- monoclinic LiCa2SiN3 (C2/c): r2SCAN formation energy per atom -1.2 eV per atom
- rhombohedral GdSbBr6 (R3): r²SCAN+rVV10 (remark: the magnetic order is undecided) net spin moment 0.9 Bohr magnetons per atom